First-principles data

RPBE//rev-vdW-DF2 run on NH₃* on Rh(111), 1.01 nm² cell finished: coverage-averaged adsorption energy at 7.0/nm², per adsorbate, negative when stable = 0.00 eV
optB88-vdW//rev-vdW-DF2 run on Ru(0001) surface with adsorbed 1,3-cyclohexadiene, 1.59 nm² cell, chd: 1,3-cyclohexadiene (remark: not checked against measurements; lies above a mixture of thinner and denser layers in rev-vdW-DF2) finished: coverage-averaged adsorption energy at 3.1/nm², per adsorbate, negative when stable = -1.54 eV
r2SCAN+rVV10//rev-vdW-DF2 run on NH₃ adlayer on the Si-terminated C49-TiSi₂(021) surface (a < c < b), 1.36 nm² cell (remark: not checked against measurements; at best metastable in rev-vdW-DF2) finished: coverage-averaged adsorption energy at 5.2/nm², per adsorbate, negative when stable = -0.42 eV
optB88-vdW//rev-vdW-DF2 run on C₆H₆* on Mo(110), 1.75 nm² cell (remark: not checked against measurements) finished: coverage-averaged adsorption energy at 0.6/nm², per adsorbate, negative when stable = -2.40 eV, coverage-averaged adsorption energy at 1.1/nm², per adsorbate, negative when stable = -2.37 eV, coverage-averaged adsorption energy at 1.7/nm², per adsorbate, negative when stable = -2.31 eV, coverage-averaged adsorption energy at 2.3/nm², per adsorbate, negative when stable = -2.27 eV, coverage-averaged adsorption energy at 2.9/nm², per adsorbate, negative when stable = -1.69 eV